DFT results

* glassy InGaZnO4, O atom (bonded to 2 Ga and 1 Zn; 2.51 Å from the defect) at an O vacancy holding two H (charge 0; as two H on metals; the missing O was bonded to 3 In and 1 Ga; nearest metals Ga at 1.7 Å, In at 2.1 Å, In at 2.3 Å, In at 2.6 Å and Zn at 3.4 Å): DFT (r2SCAN) (remark: not checked against measurements; a learned potential made the glass; with the core hole its sign may differ) initial-state O 1s binding-energy shift (relative to its element's mean in the defect-free film) 0.29 eV, initial-state O 1s binding-energy shift (relative to the same atom without the defect) -0.22 eV
* gas-phase reaction AlMe2(iPr-amd) → AlMe2 + iPr-amd, iPr-amd: N,N'-diisopropylacetamidinato: r2SCAN-D4//PBE0-D3(BJ) (remark: not checked against measurements) bond dissociation enthalpy at 298 K 483.8 kJ/mol
* polar o-HfO2 with 12.5% of the cations replaced by Sc and 3.12% of the O sites left vacant as compensation, film orientation (111), +2% biaxial strain, Hf28Sc4O62 simulation cell, one quasi-random structure: HSE06 on r2SCAN+rVV10 geometries (remark: not checked against measurements) computed band gap (counting any defect levels) 5.2 eV
* alpha-TeO2 [P41212], As on Te's site: DD-RSH-CAM (remark: this method missed its lab check) highest stable charge 1 e, lowest stable charge -1 e
* pristine W(100), one impact of a neutral 15 eV He atom, target at 0 K, bombarded at normal incidence, line of incidence 1.16 and 1.63 Å from two W atoms in the top surface plane, depth zero at the highest host atom, negative on the vacuum side: r2SCAN molecular dynamics (remark: one trajectory, not a mean) depth of the projectile (at 58.7 fs) -3.40 Å
* a-In–Ga–Zn–O with cation ratio In:Ga:Zn = 2:2:1, Zn atom (bonded to 4 O; 2.60 Å from the defect) at interstitial H (charge +1; as a hydroxyl; nearest metals Ga at 2.4 Å, In at 2.5 Å, Ga at 2.5 Å, Zn at 2.6 Å and Ga at 2.9 Å): DFT (r2SCAN) (remark: not checked against measurements; a learned potential made the glass; without the cell's charged background, about 0.2 eV higher per unit of positive charge; with the core hole its sign may differ) initial-state Zn 1s binding-energy shift (relative to its element's mean in the defect-free film) 0.22 eV, initial-state Zn 1s binding-energy shift (relative to the same atom without the defect) 0.11 eV
* α-arsenic triselenide, Mo at the As position, occupying the 4e lattice site, which has 3 selenium nearest neighbours at 2.43 Å on average, grown to best favour this defect, with molybdenum and arsenic chemical potentials of -1.8 eV and 0 eV measured from their elemental values: r2SCAN+rVV10 with HSE06 band edges (remark: a lower state may be missing; not checked against measurements) formation energy with Fermi level in mid gap 2.63 eV
* rutile TiO2, (101) film at 25% of the full misfit strain on SnO2, space group P1: DFT-PBEsol (remark: not checked against measurements; its symmetry isn't settled) strain energy relative to the stress-free cell 9.0 meV per formula unit, mean in-plane stress (positive if tensile) 3.7 GPa, strain imposed on the film's plane through the basal lattice constant (positive if tensile) 0.96 %, strain imposed on the film's plane through lattice constant c (positive if tensile) 2.32 %